Computed values

formula, space group, method, result
strontium magnesium telluride SrMgTe2, R-3m, DFT (PBEsol), elastic stiffness constant C13 28.85 GPa; elastic stiffness constant C33 71.86 GPa; elastic stiffness constant C44 26.91 GPa; Voigt-Reuss-Hill Poisson ratio ν_VRH 0.270; longitudinal wave velocity of the polycrystalline aggregate 3.830 km/s; transverse acoustic velocity v_T in polycrystalline form 2.151 km/s
AgCu2Al, P4/mmm, DFT (PBEsol), elastic stiffness constant C13 136.2 GPa; elastic stiffness constant C33 155.0 GPa; elastic stiffness constant C44 90.96 GPa; Drude plasma energy ħω_p averaged over directions 8.597 eV; unscreened plasma energy in the basal plane 8.535 eV; free-carrier plasma energy in the c direction 8.717 eV
B3PAsSb, P3m1, r2SCAN meta-GGA, elastic stiffness constant C13 38.35 GPa; elastic stiffness constant C33 336.5 GPa; elastic stiffness constant C44 111.0 GPa; Voigt-Reuss-Hill Poisson ratio ν_VRH 0.149; estimated Vickers hardness (empirical correlation) 18.38 GPa; longitudinal wave velocity of the polycrystalline aggregate 7.698 km/s
La2GaAl, R3m, r2SCAN+D3(BJ), elastic stiffness constant C13 26.28 GPa; elastic stiffness constant C33 44.45 GPa; elastic stiffness constant C44 15.37 GPa; Voigt-Reuss-Hill Poisson ratio ν_VRH 0.287; longitudinal wave velocity of the polycrystalline aggregate 3.018 km/s; transverse acoustic velocity v_T in polycrystalline form 1.650 km/s
TaCu3, P-6m2, DFT (PBEsol), elastic stiffness constant C13 111.0 GPa; elastic stiffness constant C33 271.3 GPa; elastic stiffness constant C44 55.42 GPa; Drude plasma energy ħω_p averaged over directions 6.245 eV; unscreened plasma energy in the basal plane 6.699 eV; free-carrier plasma energy in the c direction 5.221 eV
Zn2BiS, R-3m, DFT (PBEsol), elastic stiffness constant C13 47.32 GPa; elastic stiffness constant C33 106.5 GPa; elastic stiffness constant C44 25.00 GPa; Voigt-Reuss-Hill Poisson ratio ν_VRH 0.328; longitudinal wave velocity of the polycrystalline aggregate 3.676 km/s; transverse acoustic velocity v_T in polycrystalline form 1.859 km/s
intermetallic PtCu2Al, P4/mmm, DFT-LDA, elastic stiffness constant C13 165.7 GPa; elastic stiffness constant C33 262.9 GPa; elastic stiffness constant C44 93.73 GPa; Voigt-Reuss-Hill Poisson ratio ν_VRH 0.345; longitudinal wave velocity of the polycrystalline aggregate 5.063 km/s; transverse acoustic velocity v_T in polycrystalline form 2.462 km/s
scandium indium aluminum oxide ScInAl2O6, P-3m1, DFT (PBEsol), elastic stiffness constant C13 143.4 GPa; elastic stiffness constant C33 314.0 GPa; elastic stiffness constant C44 124.2 GPa; Voigt-Reuss-Hill Poisson ratio ν_VRH 0.293; longitudinal wave velocity of the polycrystalline aggregate 8.266 km/s; transverse acoustic velocity v_T in polycrystalline form 4.475 km/s
magnesium cadmium tin phosphide MgCdSn2P4, I-4, DFT (PBEsol), elastic stiffness constant C13 51.07 GPa; elastic stiffness constant C33 84.44 GPa; elastic stiffness constant C44 38.10 GPa; Voigt-Reuss-Hill Poisson ratio ν_VRH 0.307; longitudinal wave velocity of the polycrystalline aggregate 4.900 km/s; transverse acoustic velocity v_T in polycrystalline form 2.585 km/s
ZrVSe2Te2, P3m1, rVV10, elastic stiffness constant C13 16.17 GPa; elastic stiffness constant C33 42.95 GPa; elastic stiffness constant C44 13.34 GPa; largest single-site spin moment (m_max) 1.363 μB; Voigt-Reuss-Hill Poisson ratio ν_VRH 0.298
D022-TiGa3, I4/mmm, DFT (PBEsol), elastic stiffness constant C13 52.39 GPa; elastic stiffness constant C33 211.9 GPa; elastic stiffness constant C44 80.41 GPa; Voigt-Reuss-Hill Poisson ratio ν_VRH 0.205; longitudinal wave velocity of the polycrystalline aggregate 5.654 km/s; transverse acoustic velocity v_T in polycrystalline form 3.442 km/s
Ba2CdSe2F2, P-4m2, DFT-LDA, elastic stiffness constant C13 46.10 GPa; elastic stiffness constant C33 66.65 GPa; elastic stiffness constant C44 35.34 GPa; Voigt-Reuss-Hill Poisson ratio ν_VRH 0.296; longitudinal wave velocity of the polycrystalline aggregate 4.004 km/s; transverse acoustic velocity v_T in polycrystalline form 2.155 km/s
Hf2SnS4Se2, P-3m1, rVV10, elastic stiffness constant C13 11.44 GPa; elastic stiffness constant C33 38.94 GPa; elastic stiffness constant C44 7.64 GPa; Voigt-Reuss-Hill Poisson ratio ν_VRH 0.258
intermetallic TiCo4Cu3, I4/mmm, DFT (PBEsol), elastic stiffness constant C13 161.7 GPa; elastic stiffness constant C33 218.2 GPa; elastic stiffness constant C44 123.0 GPa; largest single-site spin moment (m_max) 1.265 μB; Voigt-Reuss-Hill Poisson ratio ν_VRH 0.322; longitudinal wave velocity of the polycrystalline aggregate 5.812 km/s
WMo3S8, P-6m2, DFT-LDA, elastic stiffness constant C13 13.28 GPa; elastic stiffness constant C33 65.23 GPa; elastic stiffness constant C44 24.37 GPa; Voigt-Reuss-Hill Poisson ratio ν_VRH 0.200
intermetallic ScIrZn2, I4/mmm, DFT (PBEsol), elastic stiffness constant C13 126.8 GPa; elastic stiffness constant C33 167.9 GPa; elastic stiffness constant C44 97.61 GPa; Drude plasma energy ħω_p averaged over directions 5.424 eV; unscreened plasma energy in the basal plane 5.803 eV; free-carrier plasma energy in the c direction 4.572 eV